DFT results

FeCa2N2(0 0 1) surface in C2/m, No. 12, 11.2 Å slab | r2SCAN (remark: not the ground state) | calculated band gap 0.2 eV
Cu2O(3 1 1) surface in Pn-3m, No. 224, 3.8 Å slab | HISS | calculated band gap 1.9 eV [measured: bulk Cu2O (Pn-3m): band gap = 2.1 eV (direct)]
ordered NaBr0.5Cl0.5 in P4/mmm, No. 123 | GW (G₀W₀@PBE) | calculated band gap 7.3 eV
PdPt2Fe3(1 0 1) surface in P4/mmm, No. 123, 10.4 Å slab | HISS | calculated band gap 0.0 eV
AlCuPtTi(1 1 0) surface in F-43m, No. 216, 10.8 Å slab | mTASK | calculated band gap 0.0 eV
BiLa2Te in I41/amd, No. 141 | HISS | calculated band gap 0.0 eV
Rh4TiMg3(10-10) surface in R-3m, No. 166, 6.3 Å slab | LDA | calculated band gap 0.0 eV
AuRuTa in I4mm, No. 107 | N12 | calculated band gap 0.0 eV
Pt3Rb2S4(1 1 0) surface in Fmmm, No. 69, 11.0 Å slab | HISS+SOC | calculated band gap 0.0 eV
CrMoAs4 in Cm, No. 8 | HSE06 | calculated band gap 0.0 eV
Cd3Pb4S3Se4 in Cm, No. 8 | M08-SO | calculated band gap 3.0 eV
AgIn3 in P-6m2 | r2SCAN | calculated band gap 0.0 eV